compound & symmetry & theory & V/N [Å^3/atom] \\
\hline
trigonal HfPtTe$_6$Zr & P3m1 & r2SCAN+D3(BJ) & 29.1 \\